Q: What does r2SCAN+U give for Nb15CrNi8O48 (P1)?
A: The density is 5.58 g/cm³ and the energy above competing phases is 14 meV/atom.

Q: What does DFT-r2SCAN give for CuNi2Nb (I4/mmm)?
A: The density is 9.16 g/cm³, the energy above competing phases is 58 meV/atom, the cohesive energy is 5.05 eV/atom and the states at Fermi level is 0.71 per eV per atom.

Q: What does r2SCAN+rVV10 give for Hf4NaC18S8 (P3m1)?
A: The density is 4.17 g/cm³, the energy above competing phases is 27 meV/atom, the cohesive energy is 6.90 eV/atom and the states at Fermi level is 0.17 per eV per atom.

Q: What does DFT-r2SCAN give for Ta3B2C2 (R-3m)?
A: The density is 13.63 g/cm³, the cohesive energy is 8.04 eV/atom and the states at Fermi level is 0.335 per eV per atom.

Task: estimate the DFT-r2SCAN result for Ir2GaO6 (P321).
Answer: density 9.95 g/cm³, energy above competing phases 72 meV/atom, cohesive energy 4.94 eV/atom and states at Fermi level 0.47 per eV per atom

Q: What does DFT-r2SCAN give for InKH4 (Pnma)?
A: The density is 2.59 g/cm³, the energy above competing phases is 32 meV/atom and the cohesive energy is 2.22 eV/atom.

Task: estimate the r2SCAN+rVV10 result for TaCsTe3 (P63/mmc).
Answer: density 6.50 g/cm³, cohesive energy 4.07 eV/atom and states at Fermi level 0.36 per eV per atom

As measured, Na2SO4 (thenardite, Fddd) has a density of 2.663 g/cm³ (at STP).
Task: estimate the r2SCAN+rVV10 result for Na2SO4 (Fddd).
Answer: density 2.79 g/cm³, energy above competing phases 8 meV/atom and cohesive energy 4.38 eV/atom

Q: What does DFT-r2SCAN give for Nb3Ba5O13 (P-3)?
A: The density is 4.93 g/cm³ and the cohesive energy is 6.22 eV/atom.

Q: What does DFT-r2SCAN give for Fe5Ge4 (I4/m)?
A: The density is 7.74 g/cm³, the energy above competing phases is 133 meV/atom, the cohesive energy is 4.24 eV/atom and the states at Fermi level is 0.43 per eV per atom.

Q: What does DFT-r2SCAN give for ErMgNi (P-62m)?
A: The density is 7.17 g/cm³, the energy above competing phases is 54 meV/atom and the states at Fermi level is 0.82 per eV per atom.

Task: estimate the DFT-r2SCAN result for Hg2In8SnSe3S13 (R3m).
Answer: density 5.34 g/cm³, energy above competing phases 15 meV/atom and cohesive energy 3.22 eV/atom

Q: What does DFT-PBEsol give for Zn9Pd9Si2 (P21/c)?
A: The density is 9.32 g/cm³, the energy above competing phases is 57 meV/atom and the states at Fermi level is 0.23 per eV per atom.

Task: estimate the r2SCAN+rVV10 result for NaSbO4H2 (C2/c).
Answer: density 4.07 g/cm³, energy above competing phases 9 meV/atom and cohesive energy 4.04 eV/atom

Task: estimate the DFT-r2SCAN result for Ag5Sb4O12 (R3m).
Answer: density 7.19 g/cm³, energy above competing phases 59 meV/atom, cohesive energy 3.83 eV/atom and states at Fermi level 0.12 per eV per atom

Task: estimate the vdW-DF3-opt2 result for Sn3Ta2S4 (R-3m).
Answer: density 7.24 g/cm³, energy above competing phases 23 meV/atom and states at Fermi level 0.39 per eV per atom

As measured, Al6Ca4O13 (I-43m) has a density of 2.5 g/cm³ (sodalite type, single crystal, directly measured density).
Q: What does r2SCAN+rVV10 give for sodalite-type Al6Ca4O13?
A: The density is 2.61 g/cm³, the energy above competing phases is 71 meV/atom and the cohesive energy is 6.28 eV/atom.

Task: estimate the DFT-r2SCAN result for NdAsO4 (P21/c).
Answer: density 5.89 g/cm³ and energy above competing phases 8 meV/atom

Task: estimate the rev-vdW-DF2 result for Cs3Li2MgPSeS (P21/m).
Answer: density 3.87 g/cm³ and energy above competing phases 32 meV/atom

Q: What does DFT-r2SCAN give for Ga2ZnCu3Ni8Ge5 (Pm)?
A: The density is 8.21 g/cm³, the energy above competing phases is 40 meV/atom, the cohesive energy is 4.19 eV/atom and the states at Fermi level is 0.43 per eV per atom.

Task: estimate the DFT-r2SCAN result for TiKO2 (R-3m).
Answer: density 3.93 g/cm³, energy above competing phases 103 meV/atom, cohesive energy 5.39 eV/atom and states at Fermi level 0.22 per eV per atom

Q: What does r2SCAN+rVV10 give for BiNaCsS2 (Pc)?
A: The density is 4.36 g/cm³, the energy above competing phases is 78 meV/atom and the cohesive energy is 3.08 eV/atom.

Task: estimate the DFT-r2SCAN result for SnGa3MgP5 (P1).
Answer: density 3.82 g/cm³, energy above competing phases 26 meV/atom and cohesive energy 3.50 eV/atom

Q: What does DFT-r2SCAN give for Hf4Bi4Ba3K4RbO24 (P-43m)?
A: The density is 7.41 g/cm³, the energy above competing phases is 20 meV/atom, the cohesive energy is 5.17 eV/atom and the states at Fermi level is 0.37 per eV per atom.

Q: What does DFT-r2SCAN give for La4Ru15SbAs45Te3 (R3)?
A: The density is 7.61 g/cm³, the cohesive energy is 4.15 eV/atom and the states at Fermi level is 0.104 per eV per atom.

Task: estimate the r2SCAN+rVV10 result for Cr2Rb6Se7 (C2).
Answer: density 3.72 g/cm³, energy above competing phases 100 meV/atom and cohesive energy 3.14 eV/atom

Q: What does DFT-PBEsol give for YBC (Cmcm)?
A: The density is 4.92 g/cm³, the energy above competing phases is 63 meV/atom and the states at Fermi level is 0.18 per eV per atom.

Task: estimate the r2SCAN+rVV10 result for FeSb8(BF4)7F36 (Cm).
Answer: density 3.77 g/cm³, energy above competing phases 50 meV/atom and cohesive energy 4.20 eV/atom

Experiment gives La (P63/mmc) a cohesive energy of 102 kcal/mol, or 4.42 eV per atom (300 K). Experiment gives La (dhcp, P63/mmc) a density of 6.146 g/cm³ (297 K).
Task: estimate the r2SCAN+rVV10 result for La (P6/mmm).
Answer: density 6.37 g/cm³, energy above competing phases 12 meV/atom, cohesive energy 4.22 eV/atom and states at Fermi level 1.33 per eV per atom

Q: What does DFT-HSE06 give for PbCu12Zn5Ge6Se24 (C2)?
A: The density is 5.55 g/cm³.

Task: estimate the DFT-r2SCAN result for Ga2Ir2Lu3Dy5 (F-43m).
Answer: density 10.58 g/cm³ and states at Fermi level 0.43 per eV per atom

Task: estimate the DFT-r2SCAN result for PtNi2Ta (I4/mmm).
Answer: density 15.41 g/cm³, energy above competing phases 54 meV/atom, cohesive energy 6.22 eV/atom and states at Fermi level 0.36 per eV per atom